ScAl (Pm-3m), dissolved Bi, rich limits set by the pure elements or spontaneous vacancies, ignoring other compounds; PBEsol on r2SCAN geometries (remark: the same calculation in r2SCAN missed its lab check; this route is in doubt); activation energy for Al-vacancy-mediated diffusion at equilibrium under Sc-rich conditions, referenced to the most stable site 2.77 eV; Al-rich equilibrium activation enthalpy of diffusion via V_Al, with its most stable site as the zero of energy 3.70 eV
OH-terminated α-cristobalite SiO2(101) with 4.9 OH nm⁻² as single silanols, reaction O-SiH2(NEt2)* + H2 → O-SiH3* + HNEt2 (co-reactant's ligand exchange; following O-H* + SiH2(NEt2)2 → O-SiH2(NEt2)* + HNEt2; the grafted Si is bonded to one O of the surface), in-plane supercell area of 1.63 nm²; HSE06-D3(BJ)//r2SCAN+rVV10 with a CCSD(T) cluster correction (remark: not checked against measurements); adsorption energy E_ads of the reactant (negative = exothermic) -0.05 eV; overall reaction energy ΔE (isolated reactants → isolated products) 0.95 eV; energy of reaction with all products still adsorbed, relative to the isolated reactants 0.38 eV; desorption energy of the gas-phase product 0.56 eV
gaseous Bi(OMe)3, name: trimethoxobismuth; G0W0@ωB97X-D3(BJ)//ωB97X-D3(BJ); ionization energy of occupied level 1, counted from the highest, degenerate levels grouped 10.0 eV
amorphous In-Ga mixed oxide with a molar In-to-Ga ratio of 1:1, O atom (neighbours Ga at 1.83 Å (which has 4 O), Ga at 1.86 Å (5 O), Ga at 2.05 Å (5 O); H at 2.28 Å; 2.28 Å from the defect) at interstitial H (charge -1; as H on metal; nearest metals Ga at 1.5 Å, Ga at 1.7 Å, Ga at 2.9 Å, In at 3.0 Å and In at 3.3 Å); r2SCAN ΔSCF (remark: not checked against measurements; a learned potential made the glass; usually not the lowest form at this charge; without the cell's charged background, about 0.2 eV higher per unit of positive charge); E_B(O 1s) − ⟨E_B(O 1s, defect-free film)⟩ 0.03 eV
wurtzite AlN (No. 186), complex of a vacant Al site and a substitutional Ge impurity at the Al site, charge +1, spin 3/2, about Cs symmetry, nucleus: N with 3 Al at 1.88 to 1.89 Å, with the most spin, mean of 2 alike; DD-PBE0 on HSE06 geometries; isotropic hyperfine parameter A_iso of ¹⁴N 9.33 MHz; axial part b of the ¹⁴N hyperfine interaction (A∥ = a_iso + 2b) 12.4 MHz; ¹⁴N quadrupole coupling constant e²qQ/h 5.52 MHz; spin density integrated over the atom's Voronoi cell 0.826 electrons
α-Al2O3, complex of a substitutional Y impurity at the Al site and a substitutional Mg impurity at the Al site, charge +1, spin 1, about C1 symmetry, nucleus: Mg with 5 O at 1.88 to 2.41 Å, part of the defect, 2.51 Å from the atom with the most spin; r2SCAN on HSE06 geometries (remark: the isotropic part lacks core polarization); A_iso(²⁵Mg) 1.76 MHz; anisotropic ²⁵Mg hyperfine coupling constant b (A∥ = a + 2b) -0.08 MHz
amorphous In-Zn oxide (In:Zn = 1:3), O atom (of a hydroxyl; neighbours In at 2.10 Å (which has 6 O), In at 2.20 Å (5 O), In at 2.32 Å (6 O); H at 0.973 Å; 0.97 Å from the defect) at interstitial H (charge +1; as a hydroxyl; nearest metals Zn at 2.3 Å, In at 2.5 Å, In at 2.5 Å, In at 2.7 Å and In at 2.8 Å); r2SCAN (remark: not checked against measurements; a learned potential made the glass; without the cell's charged background, about 0.2 eV higher per unit of positive charge; with the core hole its sign may differ); O 1s XPS binding energy shift (initial-state approximation) referenced to the mean of all O sites in the defect-free film 1.06 eV; initial-state O 1s core-level shift (CLS) from the same atom's binding energy in the pristine structure 1.86 eV
titanium-doped 2H-WS2 (P63/mmc) at a doping level of 7.7×10²⁰ atoms/cm³ (4.17% W-site substitution), periodically doped bulk layered solid, neutral dopants, cell held at the pristine r2SCAN+rVV10 size and shape, no spin-orbit interaction; LAK on r2SCAN+rVV10 geometries (remark: not checked against measurements); calculated bandgap of the undoped material 1.193 eV
AlH2F(ads) on Ni2Al3(10-11) with Al termination; detailed balance with unit sticking on r2SCAN+rVV10//rev-vdW-DF2 (remark: the same calculation in rev-vdW-DF2 missed its lab check on binding energies); desorption rate constant at 200 °C, log10(k/s⁻¹) -9.1; desorption rate constant at 300 °C, log10(k/s⁻¹) -4.6; desorption rate constant at 400 °C, log10(k/s⁻¹) -1.4
PdSi (No. 62), cleavage on the (100) plane, MnP-type cell with c > a > b, cleaved at a 0.83 Å layer spacing, leaving Si atoms topmost on each face; r2SCAN; cleavage stress σ at an opening of 1.4 Å (unrelaxed) 12.9 GPa; cleavage stress σ at an opening of 1.9 Å (unrelaxed) 5.66 GPa; cleavage stress σ at an opening of 2.6 Å (unrelaxed) 1.50 GPa; cleavage stress σ at an opening of 3.6 Å (unrelaxed) 0.37 GPa
bixbyite In2O3, complex of a substitutional Mo impurity at the In site and a substitutional Ga impurity at the In site, charge +2, spin 1/2, on the In site with 6 O at a mean 2.19 Å and the In site with 6 O at a mean 2.19 Å, about C1 symmetry, nucleus: Ga with 5 O at 1.89 to 2.10 Å, part of the defect, 3.51 Å from the atom with the most spin; DD-PBE0 on HSE06 geometries; ⁶⁹Ga quadrupole coupling constant 6.97 MHz; spin density integrated over the atom's Voronoi cell 0.001 electrons
monoclinic HfO2 (P21/c), Nb on Hf's site next to a vacancy of O, charge +2, spin 1/2, on the O site with 3 Hf at a mean 2.08 Å, about C1 symmetry, nucleus: O with 1 Nb at 1.97 Å and 2 Hf at 2.12 to 2.17 Å, 1.97 Å from the atom with the most spin; HSE06; ¹⁷O isotropic hyperfine coupling constant 2.54 MHz; electron–nuclear dipolar coupling constant T for ¹⁷O (A∥ = A_iso + 2T) -5.99 MHz; C_Q(¹⁷O) -2.22 MHz; quadrupolar asymmetry parameter η_Q 0.82; spin density integrated over the atom's Voronoi cell 0.055 electrons; PAW-sphere p spin population of the atom 0.009 electrons